First-principles data

Task: estimate the r2SCAN result for MnFeGe2 (P4/mmm) (-1.5% biaxial strain in the (100) plane) (remark: doubtful: this method may have relaxed the cell to another structure than the given one).
Answer: cell volume per atom 14.8 A^3/atom

Task: estimate the r2SCAN result for rhombohedral B2 Bi1 Ca1 O7 Sb1 (R3, rhombohedral).
Answer: cell volume per atom 12.6 A^3/atom